Calculated properties

[r²SCAN on HSE06 geometries] α-quartz SiO2, substitutional P impurity at the Si site (PSi), charge 0, spin 1/2, about C2 symmetry, nucleus: O with 2 Si at 1.61 to 1.62 Å, 4.09 Å from the atom with the most spin, mean of 2 alike (remark: this charge is never the stable one): ¹⁷O C_Q = -4.81 MHz, net spin within the atom's Voronoi cell = 0.011 electrons
[r²SCAN on HSE06 geometries] monoclinic HfO2 (space group P21/c), La on Hf's site next to a vacancy of O, charge +2, spin 1/2, on the O site with 3 Hf at a mean 2.08 Å, about C1 symmetry, nucleus: O with 3 Hf at 2.04 to 2.14 Å, 2.77 Å from the atom with the most spin: ¹⁷O C_Q = -0.93 MHz, net spin within the atom's Voronoi cell = 0.053 electrons
[HSE06 hybrid DFT] sapphire (Al2O3), Fe interstitial (Fe_{i}), charge -1, spin 1/2, about C1 symmetry, nucleus: O with 3 Al at 1.73 to 1.87 Å, 2.77 Å from the atom with the most spin (remark: this charge is never the stable one; the sign means little, as η is near 1): ¹⁷O C_Q = 1.82 MHz, quadrupolar asymmetry parameter η_Q = 0.99